{"compound": "Zn₂Sn₂P₃As", "space_group": "C2, monoclinic", "system": "(010) in-plane biaxial strain of +2%", "method": "PBEsol", "hole mass (harmonic mean over directions) [m_e]": 0.094, "energy relative to the unstrained cell [meV/atom]": 5.457, "mean in-plane stress, positive in tension [GPa]": 1.932}
{"compound": "K₅CuSe₃", "space_group": "P6̄2m, hexagonal", "method": "rSCAN", "remark": "doubtful", "hole mass (harmonic mean over directions) [m_e]": 4.770}
{"compound": "ScAlN₂", "space_group": "R3̄m, rhombohedral", "system": "+2% biaxial (112̄0) strain at constant perpendicular cell length", "method": "PBE", "hole mass (harmonic mean over directions) [m_e]": 0.472, "energy relative to the unstrained cell [meV/atom]": 12.87, "mean in-plane stress, positive in tension [GPa]": 10.11}
{"compound": "wurtzite aluminium phosphide", "method": "WC", "hole mass (harmonic mean over directions) [m_e]": 0.435, "shear modulus (Hill average) [GPa]": 44.13, "Young's modulus (Hill average) [GPa]": 113.3, "elastic constant C11 [GPa]": 152.4, "elastic constant C12 [GPa]": 61.50}